Within DFT (r2SCAN), 193Ir Mössbauer spectroscopy of Cu1 F7 Ir1 Na2 [Imma] is found to have an Ir IS vs. Ir metal of -2.79 mm/s.

Within DFT (r2SCAN), the 193Ir Mössbauer spectrum of Rh2IrCu [P4/mmm] is found to have an Ir IS vs. Ir metal of 0.63 mm/s.

Within DFT (r2SCAN), 193Ir Mössbauer spectroscopy of Al3 Ir2 Mg1 [Cmmm] is found to have an Ir IS vs. Ir metal of 0.31 mm/s.

The 193Ir Mössbauer spectrum of BaIrCu2 [R-3m] was studied in DFT (r2SCAN), where its Ir IS vs. Ir metal equals 0.77 mm/s.

Within DFT (r2SCAN), 193Ir Mössbauer spectroscopy of Ga1 Ir2 Rh1 Sc4 [R-3m] is found to have an Ir IS vs. Ir metal of 1.63 mm/s.

Within DFT (r2SCAN), 193Ir Mössbauer spectroscopy of Ir3 La2 Si1 [R-3m] is found to have an Ir IS vs. Ir metal of 0.55 mm/s.

The 193Ir Mössbauer spectrum of CaMgIr [Pnma] was studied in DFT (r2SCAN), where its Ir IS vs. Ir metal equals 1.59 mm/s.

Within r²SCAN+rVV10, the 193Ir Mössbauer spectrum of IrBi3 [Im-3] is found to have an Ir IS vs. Ir metal of -0.68 mm/s.

Within DFT (r2SCAN), 193Ir Mössbauer spectroscopy of Hf3 Ir2 Rh1 [P4/mmm] is found to have an Ir IS vs. Ir metal of 1.45 mm/s.

193Ir Mössbauer spectroscopy of Ir2 Mg1 Ni1 [C2/m] was studied in DFT (r2SCAN), where its Ir IS vs. Ir metal equals 0.44 mm/s.

193Ir Mössbauer spectroscopy of Ca2 Ir2 La3 [C2/m] was studied in DFT (r2SCAN), where its Ir IS vs. Ir metal equals 2.81 mm/s.

Within DFT (r2SCAN), the 193Ir Mössbauer spectrum of Ni4IrCu [C2/m] is found to have an Ir IS vs. Ir metal of 0.97 mm/s.

193Ir Mössbauer spectroscopy of B1 Ir1 Mg1 Pt1 [Amm2] was studied in DFT (r2SCAN), where its Ir IS vs. Ir metal equals -0.14 mm/s.

The 193Ir Mössbauer spectrum of EuIrSn2 [Cmcm] was studied in DFT (r2SCAN), where its Ir IS vs. Ir metal equals -0.18 mm/s.

193Ir Mössbauer spectroscopy of Ir4 Si10 Tm5 [P4/mbm] was studied in DFT (r2SCAN), where its Ir IS vs. Ir metal equals 0.58 mm/s.

193Ir Mössbauer spectroscopy of In6 Ir1 Rh5 [P2/m] was studied in DFT (r2SCAN), where its Ir IS vs. Ir metal equals -1.42 mm/s.

Within DFT (r2SCAN), the 193Ir Mössbauer spectrum of FrIrF6 [C2/m] is found to have an Ir IS vs. Ir metal of -0.35 mm/s.

193Ir Mössbauer spectroscopy of Cu1 Ir1 Mg2 O6 [P21/c] was studied in DFT (r2SCAN), where its Ir IS vs. Ir metal equals 0.67 mm/s.

Within DFT (r2SCAN), 193Ir Mössbauer spectroscopy of Ir1 Nb1 Ni1 [P63/mmc] is found to have an Ir IS vs. Ir metal of 1.03 mm/s.

Within DFT (r2SCAN), 193Ir Mössbauer spectroscopy of Fe2 Ir1 Rh5 [I4/mmm] is found to have an Ir IS vs. Ir metal of 0.80 mm/s.

Within DFT (r2SCAN), 193Ir Mössbauer spectroscopy of Ir2 Ni1 Ru1 [Pmmm] is found to have an Ir IS vs. Ir metal of 0.77 mm/s.

Within DFT (r2SCAN), 193Ir Mössbauer spectroscopy of F6 Ir1 Li1 Na1 [P-31c] is found to have an Ir IS vs. Ir metal of -1.63 mm/s.

193Ir Mössbauer spectroscopy of Ba3 In2 Ir1 [C2/c] was studied in DFT (r2SCAN), where its Ir IS vs. Ir metal equals 1.19 mm/s.

Within DFT (r2SCAN), 193Ir Mössbauer spectroscopy of B10 Ca2 Ir1 [Pbam] is found to have an Ir IS vs. Ir metal of 0.97 mm/s.

The 193Ir Mössbauer spectrum of La2AgIrO6 [R-3] was studied in DFT (r2SCAN), where its Ir IS vs. Ir metal equals -0.12 mm/s.

Within DFT (r2SCAN), 193Ir Mössbauer spectroscopy of Al2 Fe2 Ir1 Mn2 Ni1 [P-4m2] is found to have an Ir IS vs. Ir metal of 0.50 mm/s.

193Ir Mössbauer spectroscopy of Ag5 Ca6 Ir1 [Cmmm] was studied in DFT (r2SCAN), where its Ir IS vs. Ir metal equals 1.66 mm/s.

193Ir Mössbauer spectroscopy of Ca2 Ir2 Sn1 [Immm] was studied in DFT (r2SCAN), where its Ir IS vs. Ir metal equals 1.34 mm/s.

193Ir Mössbauer spectroscopy of Ir1 Pd4 Y5 [P4/mmm] was studied in DFT (r2SCAN), where its Ir IS vs. Ir metal equals 1.67 mm/s.

193Ir Mössbauer spectroscopy of Ir2 Nb1 Ta1 [P4/mmm] was studied in DFT (r2SCAN), where its Ir IS vs. Ir metal equals 1.00 mm/s.

193Ir Mössbauer spectroscopy of 6H-perovskite Ba3YIr2O9 was studied in DFT (r2SCAN), where its Ir IS vs. Ir metal equals -0.36 mm/s.

193Ir Mössbauer spectroscopy of Ge1 Ir1 Mn2 [P4/mmm] was studied in DFT (r2SCAN), where its Ir IS vs. Ir metal equals 0.30 mm/s.